When gaseous OsS3 (name: osmium trisulfide) is calculated with ωB97X-D3(BJ), the zero-point energy is 0.139 eV.
We ran optB88-vdW//rev-vdW-DF2 on the reaction CO* → C* + O* on Si-terminated tetragonal WSi2(112) (remark: not checked against measurements; the surface itself rearranges) and found that its reaction energy (each species adsorbed separately) is -0.78 eV.